Computed values

TlTe3 (P4/mbm); r²SCAN+rVV10; net moment 0.0 μB/atom
AuCs5Se2 (P4/nmm); r²SCAN+rVV10; net moment 0.0 μB/atom
LaTlSe2 (Fm-3m); HSEsol; net moment 0.0 μB/atom
LiOH·H2O (P1); r²SCAN+rVV10; net moment 0.0 μB/atom
η-AuSn4 (Ccce); r²SCAN; net moment 0.0 μB/atom
AgKSe (Pnma); r²SCAN+rVV10; net moment 0.0 μB/atom
SnMn2Se4 (C2/m); r²SCAN; net moment 0.0 μB/atom
TiGeO3 (C2/m); GGA-PBE; net moment 0.0 μB/atom